Simulation summary

thermal ALD of Ru on Ru(0001) from Ru(chd)(CO)3, then O3, then H2, doses: 10 Pa for 2 s then 100 Pa for 10 s then 100 Pa for 10 s, with 5 s purges, chd: 1,3-cyclohexadiene
functional: a mean-field microkinetic model on optB88-vdW//rev-vdW-DF2 (worse than guessing on published processes)
remark: this model missed its lab check; the model has no sink for the precursor's carbon, so any that stays limits growth; unlimited, CVD-like growth from an endless supply of gas
net number of Ru atoms deposited per unit area per cycle at 100 °C: 8.2 atoms/nm²

reaction WO(OH)Cl₂* + H* → WOCl₂* + H₂O* on Si-terminated tetragonal WSi₂(112)
functional: rev-vdW-DF2
remark: the saddle is only one stage's, and another may be higher; DFT didn't follow the whole path
transition-state W–O bond length for the bond being broken: 3.52 Å
O-H bond length in the transition state (forming bond): 0.98 Å
abs(ν_imag) at the TS, rigid slab: 69 cm-1
Q_ads^TS (Bader, net): -0.84 e
zero-point energy contribution to the forward activation barrier: 0.03 eV

wurtzite GaN with Sr on 12.5% of the cation sites and Sn on 12.5% of the cation sites, stress-free, one quasi-random Ga36Sr6Sn6N48 cell
functional: r2SCAN
remark: not checked against measurements; the gap is narrow, which makes responses unsure
thickness-mode electromechanical coupling coefficient kt²: 1.6 %

underdense amorphous InGaZnO₄ of density 5.53 g/cm³, O atom (bonded to 1 In, 1 Ga and 1 Zn at 1.81 to 2.16 Å), defect-free, quenched sample 1
functional: LAK on r2SCAN geometries
remark: such values missed their lab check; a learned potential made the glass; the sign means little, as η is near 1
¹⁷O NMR quadrupolar coupling parameter C_Q: -3.20 MHz

gas-phase reaction Ga(thd) → Ga + thd, thd: 2,2,6,6-tetramethyl-3,5-heptanedionato
functional: a collision-limit estimate on ωB97M(2)//PBE0-D3(BJ)
remark: not checked against measurements
common logarithm of an upper bound on the high-pressure-limit rate constant in s⁻¹ at 200 °C: -29.9
common logarithm of an upper bound on the high-pressure-limit rate constant in s⁻¹ at 300 °C: -21.5
common logarithm of an upper bound on the high-pressure-limit rate constant in s⁻¹ at 400 °C: -15.6

N_O defect in a-In-Ga-Zn-O with a cation ratio of In:Ga:Zn = 10:1:1, at an O site originally bonded to In at 2.01 Å, In at 2.12 Å, In at 2.14 Å
functional: HSE06 (relaxed in HSE06)
remark: a learned potential made the glass; not checked against measurements, and a related check on crystals missed; one site in one model
E_CBM - E(+/0): 0.53 eV
E_CBM - E(0/-): 0.37 eV
E(+/-) - E_VBM: 1.69 eV
E(+/0) - E_VBM: 1.61 eV
E(0/-) - E_VBM: 1.77 eV

amorphous SiO₂ film surface with an areal OH density of 4.1/nm², reaction [C2H3O2]* + CoCp2 → C5H5* + [C2H3O2]Co(C5H5) (CoCp2 = bis(cyclopentadienyl)cobalt) at a full inhibitor layer of acetic acid (bound by AcOH + OH* → C2H3O2* + H2O; 3.4 per nm²), less one molecule per cell,, 1.45 nm² cell, gas at 10 Pa
functional: transition-state theory on optB88-vdW//r2SCAN+rVV10
remark: not checked against measurements; a higher saddle may lie on the way; from a constrained structure, not a true saddle; one patch of a glass that a learned potential made; the slab has a lower form; with estimated vibrations
common logarithm of the net per-site reaction rate in s⁻¹ at 150 °C, competition from other reactions ignored: -15.4
common logarithm of the net per-site reaction rate in s⁻¹ at 250 °C, competition from other reactions ignored: -12.7
common logarithm of the net per-site reaction rate in s⁻¹ at 350 °C, competition from other reactions ignored: -10.8

gas-phase dissociation Si(OH)3(OMe)⁺ → Si(OH)3⁺ + OCH3
functional: ωB97M-V//ωB97X-D3(BJ)
remark: not checked against measurements
energy of dissociation at 0 K: 2.01 eV

amorphous gallium zinc oxide with an atomic Ga:Zn ratio of 5:1, Ga atom (bonded to 5 O; to 4 O without the defect; 2.56 Å from the defect) at interstitial H (charge -1; as a hydroxyl; nearest metals Ga at 2.6 Å, Zn at 2.7 Å, Ga at 3.1 Å, Ga at 3.2 Å and Ga at 3.3 Å)
functional: r2SCAN
remark: such values missed their lab check; a learned potential made the glass; metals trap two of the electrons, and in HSE06 such forms are almost never as stable as charge +1; includes a lasting rearrangement of the glass
⁷¹Ga quadrupolar coupling constant C_Q: 9.1 MHz
quadrupolar asymmetry parameter ηQ: 0.89

ScSi (Cmcm), O in an interstitial position (Oᵢ)
functional: RPBE + defect scattering theory
remark: not checked against measurements
Tr(Δρ0)/(3c) (c → 0): 27.7 μΩ cm per at.%

HF₂⁻-induced splitting of Si(NH₂)₃-NHSi(CH₃)₃ (SiCN model cluster) at its Si–N bond under aqueous conditions, 3 further explicit waters, etchant at 1 mol/L, associative path
functional: r2SCAN-D4/SMD//B3LYP-D4
remark: this method missed its lab check
free energy of the pre-reaction complex with respect to the isolated reactants at 25 °C: 4.4 kJ/mol
relative Gibbs energy of TS1 (Si-F formation, 25 °C, separated reactants taken as zero): 24.8 kJ/mol
Gibbs energy change from the separated reactants to the first intermediate (adduct) at 25 °C: -30.6 kJ/mol
Gibbs energy ΔG of the 2nd intermediate (addition complex) relative to the infinitely separated reactants at 25 °C: 9.6 kJ/mol
ΔG(TS3, H transfer) vs. separated reactants at 25 °C: 9.0 kJ/mol
Gibbs energy ΔG at 25 °C of the third intermediate (an adduct) referenced to infinitely separated reactants: -6.2 kJ/mol

Al(CH₃)₂Cl* → Al(CH₃)Cl* + CH₃* on CH₃-precovered, Al-terminated θ-CuAl₂(001) (6.8 CH₃/nm²), 1.46 nm² cell
functional: harmonic transition-state theory on rev-vdW-DF2
remark: this method missed its lab check on clean surfaces' barriers; the surface itself rearranges; the layer rearranges into a higher form than its reference, and a lower one may exist; may be too fast, as any rise to the separated fragments isn't counted
base-10 logarithm of the forward reaction rate constant in s⁻¹ at 200 °C: -3.1
base-10 logarithm of the forward reaction rate constant in s⁻¹ at 300 °C: -0.8
base-10 logarithm of the forward reaction rate constant in s⁻¹ at 400 °C: 0.8
log10 of the reactive sticking probability at 300 °C, assuming no blocking by the layer: -13.5

aqueous Ge-Te scission with H₃PO₄ as the etching species (GeH₂(OH)-TeGeH₃ cluster for GeTe), 3 further explicit waters, etchant at 1 mol/L, direct path with no adduct
functional: ωB97M-V/C-PCM//B3LYP-D4
remark: this method missed its lab check
free energy of the pre-reaction complex with respect to the isolated reactants at 25 °C: 22.2 kJ/mol
Gibbs free energy of the product complex relative to the separated reactants at 25 °C: 61.7 kJ/mol

CH₃CH* on Si-terminated TiSi(210) (cell axes b < c < a)
functional: rev-vdW-DF2
shortest C-Si distance (adsorbate C, surface Si): 1.89 Å
shortest C-Ti distance (adsorbate C, surface Ti): 2.20 Å
shortest H-Ti distance (adsorbate H, surface Ti): 2.04 Å
longest C–H bond in the adsorbed species: 1.15 Å
C-C bond length of the adsorbed species: 1.51 Å

B at the Σ13 (431) symmetric tilt boundary with a [1̄11] tilt axis in bcc molybdenum, interstitial, 3.95 solute atoms per nm²
functional: LAK + Landauer transport
remark: the same calculation in r2SCAN missed its lab check on pure metals' clean boundaries; the solute changed the boundary's structure; may not be converged
added area-specific resistance vs. the undoped boundary: -0.045 fΩ m²
resistance-area product: 0.818 fΩ m²
mean electron reflection probability: 48.2 %
G/A (Landauer): 0.5893 ×10¹⁵ S/m²

baddeleyite-type HfO₂, substitutional Mg on the Hf site (MgHf), charge -1, spin 1/2, about C1 symmetry, nucleus: O with 3 Hf at 2.03 to 2.16 Å, 2.82 Å from the atom with the most spin
functional: r2SCAN on HSE06 geometries
remark: this charge is never the stable one; in a test radical the isotropic part was over 25% off the all-electron value
isotropic ¹⁷O HFCC: -8.83 MHz
anisotropic part b of the ¹⁷O hyperfine interaction (A∥ = a_iso + 2b): -8.48 MHz